Calculated properties

GeSi₇ (space group C2/m, No. 12), neutral vacancy on the silicon sublattice (site 1 of 7), 32 atoms per supercell
functional: PBEsol
remark: doubtful: the cell, or its vacuum, may be too small for this result
avg. 1NN radial relaxation around the defect (+ outward, − inward): 0.176 angstrom
maximum host-atom displacement: 0.819 angstrom

InBAl2Sb4 (space group Pmm2), neutral B vacancy, 32-atom cell
functional: PBEsol
avg. 1NN radial relaxation around the defect (+ outward, − inward): -0.058 angstrom
maximum host-atom displacement: 0.259 angstrom

ZrNbCN (space group P4/mmm, No. 123), neutral vacancy on the carbon sublattice, 32 atoms per supercell
functional: PBE
avg. 1NN radial relaxation around the defect (+ outward, − inward): 0.076 angstrom
maximum host-atom displacement: 0.133 angstrom

LaYB4C4 (space group P4/m), neutral La-on-Y antisite, 40-atom cell
functional: PBEsol
avg. 1NN radial relaxation around the defect (+ outward, − inward): 0.039 angstrom
maximum host-atom displacement: 0.051 angstrom

InLiO (space group P4/mmm, No. 123), neutral indium antisite on the lithium site, 24 atoms per supercell
functional: PBEsol
avg. 1NN radial relaxation around the defect (+ outward, − inward): 0.021 angstrom
maximum host-atom displacement: 0.084 angstrom

Ti2SnCN2 (space group P3m1), neutral Sn-on-Ti antisite (next to 6 N), 24-atom cell
functional: PBEsol
avg. 1NN radial relaxation around the defect (+ outward, − inward): 0.028 angstrom
maximum host-atom displacement: 0.054 angstrom

GeSi3O8 (space group Cmmm), neutral O vacancy (site 3 of 3), 24-atom cell
functional: PBE
avg. 1NN radial relaxation around the defect (+ outward, − inward): -0.172 angstrom
maximum host-atom displacement: 0.691 angstrom

manganese monosulfide (MnS) (space group Fm-3m, No. 225), neutral vacancy on the manganese sublattice, 32 atoms per supercell
functional: LDA
avg. 1NN radial relaxation around the defect (+ outward, − inward): 0.056 angstrom
maximum host-atom displacement: 0.056 angstrom

beta-disodium disulfide (space group P6₃/mmc, No. 194), neutral sulfur antisite on the sodium site (site 2 of 2), 32 atoms per supercell
functional: r²SCAN
avg. 1NN radial relaxation around the defect (+ outward, − inward): 0.091 angstrom
maximum host-atom displacement: 0.387 angstrom

WFeCo₂Sb₂ (space group Pmma, No. 51), neutral vacancy on the antimony sublattice (next to 5 Co, 4 Fe and 2 W), 24 atoms per supercell
functional: PBEsol
avg. 1NN radial relaxation around the defect (+ outward, − inward): -0.397 angstrom
maximum host-atom displacement: 1.119 angstrom

Pb₄SeS₃ (space group Pm-3m, No. 221), neutral selenium antisite on the sulfur site, 32 atoms per supercell
functional: PBEsol
avg. 1NN radial relaxation around the defect (+ outward, − inward): 0.047 angstrom
maximum host-atom displacement: 0.048 angstrom

ZnO (space group P3m1), neutral O vacancy, 36-atom cell
functional: LDA
avg. 1NN radial relaxation around the defect (+ outward, − inward): -0.221 angstrom
maximum host-atom displacement: 0.255 angstrom